GGA-PBEsol predicts that Ti2Ta3Nb3C4 (space group P3m1) has a volume of 13.5 Å³ per atom.

LDA predicts that hexagonal ReTaTe₄ (space group #187) (remark: doubtful: it includes the strain energy of another functional's geometry) has a formation energy of -0.08 eV per atom.

r²SCAN predicts that V3Si4As2 (space group C222) (remark: doubtful: it includes the strain energy of another functional's geometry) has a formation energy of -0.29 eV per atom.

MACE-MPA-0 (machine-learned potential) predicts that Pb2SnS3 (space group I4/mmm) (at 1 GPa) has a volume of 26.0 Å³ per atom.

SevenNet-l3i5+D3(BJ) (machine-learned potential) gives monoclinic ordered Ga₀.₇₅Al₀.₂₅P₀.₂₅As₀.₇₅ (space group #8) (under biaxial strain of +2.4% in the (010) plane) a volume of 22.8 Å³ per atom.

GGA-PBEsol predicts that monoclinic ordered Sn₀.₂Ge₀.₄Si₀.₄ (space group #8) ((100) plane strained biaxially by -3%, remaining dimensions unchanged) (remark: doubtful) has an energy relative to the unstrained cell of 25.63 meV/atom.

GGA-PBEsol gives CoNiGeSi (space group Pmc21) (-1.5% uniaxial strain along [100]) a volume of 12.3 Å³ per atom.

r²SCAN gives K5RbS6 (space group Amm2) a hole mass (harmonic mean over directions) of 2.135 m_e.

rev-vdW-DF2 predicts that monoclinic SiTe₆Ti₂ (space group #12) (under biaxial strain of -2% in the (001) plane) has a density of states within about 0.2 eV of the Fermi level of 0.453 states/eV per atom and a mean in-plane stress, positive in tension of -2.008 GPa.

PET-OMat-S+D3(BJ) (machine-learned potential) gives Sn4S3Se5 (space group Cm) (Cm order with 33% unlike pairs) a volume of 24.6 Å³ per atom.

GGA-PBE gives monoclinic ordered In₀.₅Ga₀.₅Se₀.₅Te₀.₅ (space group #5) a volume of 30.3 Å³ per atom.

GGA-PBEsol predicts that orthorhombic Co₃Fe (space group #47) (-1% uniaxial strain parallel to [010]) has a volume of 10.6 Å³ per atom.